crystal, symmetry, system, functional, result
ZnMo2O7, No. 4, -, "r²SCAN, of the electrons alone, at long wavelengths", birefringence δ 0.104; refr. index 1.768
ZnInPS, R3m, -, "AMSET without the carriers' screening of phonons (r²SCAN's bands fitted to HSE06's, with spin-orbit coupling)", "relative contribution of polar optical phonons to hole scattering in the pure crystal at 600 K 94 %; best-to-worst-axis S²σ ratio at 600 K from AMSET, at the hole concentration that maximises the best-axis S²σ 19.1; doping-optimised p-type AMSET power factor along the most favourable axis at 600 K 21.1 μW/(cm K²); p-type conductivity at p = 10¹⁹ cm⁻³ and 600 K (AMSET) 30 S/cm; hole drift mobility μ computed using AMSET at a carrier density of 10¹⁹ cm⁻³ and 600 K 19 cm² V⁻¹ s⁻¹"
Gd3AlO6, No. 36, -, r²SCAN+rVV10, heat of formation -3.7 eV per atom
Y3InN2, No. 194, "element: In, at: M", "r²SCAN, harmonic", "minimum optical phonon frequency at q = 0 (r2SCAN, imaginary given as negative) 43 cm-1; highest zone-centre mode frequency from r²SCAN, neglecting LO–TO splitting 473 cm-1; min. cell-doubling phonon freq. (r2SCAN, imaginary as negative) 25 cm-1; r2SCAN most negative phonon frequency (0 if no imaginary modes) 0 cm-1; highest frequency in the r²SCAN phonon dispersion 481 cm-1; mean phonon wavenumber at the r²SCAN level 233 cm-1"
scheelite SrWO4, I41/a, -, r²SCANh, volume per atom 15 Å^3/atom
La2Pd6H, No. 225, -, r²SCAN, theoretical density 10.12 g/cm3; ΔE vs. competing phases 17 meV/atom; E_coh per atom 4.60 eV per atom; density of states at the Fermi energy 0.13 per eV per atom
LiAlAs2O7, No. 5, -, r²SCAN+rVV10, volume per atom 11 Å^3/atom
CaHfN2, No. 166, -, Slack's formula on r²SCAN's elastic constants, lattice thermal conductivity at 300 K from the Slack model 83.6 W/(m K)